First-principles data

Formula	Symmetry	System	Method	Result
tetragonal Ti₃ZrO₈	P-4m2	in the Hf₃ZrO₈ lattice	GW (G₀W₀@PBE)	calculated band gap 3.1 eV
orthorhombic KLaSi₄	Pmmm	-	PBE	DOS near E_F (about ±0.2 eV) 0.317 states/eV per atom